Calculated properties

Cl at the Σ27 (115)[1-10] symmetric tilt grain boundary in fcc Cu, one solute atom per 1.00 nm² / r2SCAN (remark: this method missed its lab check) / segregation energy from a substitutional site in bulk Cu (negative if bound) (most stable site) -0.53 eV